Computed values

[r2SCAN] 4H-SiC (P63mc), P on Si's site next to a vacancy of C, 4H polytype, charge -1, on the C site with 4 Si at 1.89 Å and the Si site with 4 C at 1.89 to 1.90 Å (remark: such values missed their lab check; the frozen core may make Si's shifts 10 to 20% too large): initial-state Si 2p core-level shift ΔE_B with respect to the perfect crystal for the atom at 2.0 Å from the defect centre = -0.29 eV, initial-state Si 2p core-level shift (CLS) in binding energy vs. pristine bulk, mean over 2 atoms 2.4 Å from the defect centre = -0.89 eV, initial-state Si 2p core-level shift ΔE_B with respect to the perfect crystal for the atom at 3.0 Å from the defect centre = -0.45 eV, initial-state Si 2p BE shift vs. pristine bulk (one atom at 3.2 Å from the defect center, lower-valued of 2 distinct environments there) = -0.40 eV, Si 2p BE(defective) − BE(pristine), initial state only, single atom, higher-valued of 2 kinds of site at 3.2 Å from the defect centre = -0.23 eV, initial-state Si 2p core-level shift ΔE_B with respect to the perfect crystal for the atom at 3.7 Å from the defect centre = -0.27 eV
[r2SCAN] diamond cubic Si (Fd-3m), As on Si's site next to In on Si's site, charge 0 (remark: such values missed their lab check; one k-point can split like atoms by about 0.3 eV; the frozen core may make Si's shifts 10 to 20% too large): initial-state Si 2p core-level shift (CLS) in binding energy vs. pristine bulk, mean over 3 atoms 3.0 Å from the defect centre = 0.48 eV, initial-state Si 2p core-level shift (CLS) in binding energy vs. pristine bulk, mean over 3 atoms 3.1 Å from the defect centre = -0.45 eV, initial-state Si 2p core-level shift (CLS) in binding energy vs. pristine bulk, mean over 4 atoms 4.0 Å from the defect centre = 0.09 eV, initial-state Si 2p core-level binding energy shift relative to the pristine crystal, averaged over 3 atoms at 4.9 Å from the defect center (lower value of 2 inequivalent site types at that distance) = -0.09 eV, Si 2p BE(defective) − BE(pristine), initial state only, 3-atom mean for the higher-valued of 2 kinds of site at 4.9 Å from the defect centre = 0.06 eV
[r2SCAN] β-silicon nitride, N self-interstitial, net charge -1, at the N lattice position having 3 Si atoms 1.73 to 1.74 Å away (remark: such values missed their lab check; the frozen core may make Si's shifts 10 to 20% too large): initial-state Si 2p core-level shift ΔE_B with respect to the perfect crystal for the atom at 4.0 Å from the defect centre = -0.76 eV
[r2SCAN] HfSiO4 (I41/amd), N on O's site next to interstitial H, charge 0 (remark: such values missed their lab check): initial-state Si 2p core-level shift ΔE_B with respect to the perfect crystal for the atom at 3.0 Å from the defect centre = 0.05 eV, initial-state O 1s core-level shift ΔE_B with respect to the perfect crystal for the atom at 3.1 Å from the defect centre = -0.03 eV, initial-state O 1s core-level shift ΔE_B with respect to the perfect crystal for the atom at 3.2 Å from the defect centre = -0.02 eV, initial-state O 1s core-level shift ΔE_B with respect to the perfect crystal for the atom at 3.4 Å from the defect centre = 0.02 eV
[r2SCAN] α-quartz silicon dioxide (#154), Li–Sn complex (Li_i–Sn_Si), net charge +1 e (remark: such values missed their lab check): initial-state Si 2p BE shift vs. pristine bulk (one atom at 4.0 Å from the defect center, lower-valued of 2 distinct environments there) = 0.97 eV, Si 2p BE(defective) − BE(pristine), initial state only, single atom, higher-valued of 2 kinds of site at 4.0 Å from the defect centre = 1.16 eV
[r2SCAN] sinoite (disilicon dinitride oxide), H in an interstitial position, net charge +1 e (remark: such values missed their lab check; the frozen core may make Si's shifts 10 to 20% too large): initial-state Si 2p core-level shift (CLS) in binding energy vs. pristine bulk, mean over 2 atoms 2.2 Å from the defect centre = 1.21 eV, initial-state Si 2p core-level shift ΔE_B with respect to the perfect crystal for the atom at 2.3 Å from the defect centre = 1.23 eV, initial-state Si 2p core-level shift ΔE_B with respect to the perfect crystal for the atom at 3.0 Å from the defect centre = 0.72 eV, initial-state Si 2p core-level shift (CLS) in binding energy vs. pristine bulk, mean over 2 atoms 3.2 Å from the defect centre = 0.62 eV
[r2SCAN] zinc-blende SiGe (F-43m), Cd on Si's site, an ordered alloy, charge -2 (remark: such values missed their lab check; one k-point can split like atoms by about 0.3 eV; the frozen core may make Si's shifts 10 to 20% too large): initial-state Si 2p core-level shift (CLS) in binding energy vs. pristine bulk, mean over 6 atoms 3.9 Å from the defect centre = -0.56 eV, initial-state Si 2p core-level shift (CLS) in binding energy vs. pristine bulk, mean over 6 atoms 4.0 Å from the defect centre = -0.56 eV